r²SCAN with spin–orbit coupling predicts that WAl2O6 in P42/mnm, No. 136 has a spin splitting ΔEVB of 0.00 meV, a linear spin-splitting coefficient for holes of 0.00 eV Å, a spin splitting ΔCB of 0.00 meV and a spin-splitting coefficient αCB of 0.00 eV Å.